Q: What does r2SCAN+rVV10 give for hydroxylated, reconstructed tetragonal SrTiO₃(001) with a SrO termination, twofold Sr-bridging OH and lattice OH, following replacement of 3.3 OH per nm² by F (1.21 nm² cell)?
A: The mean Bader charge (added F bonded to 2 Sr) is -0.84 e and the mean F-Sr bond length (added F bonded to 2 Sr) is 2.433 Å.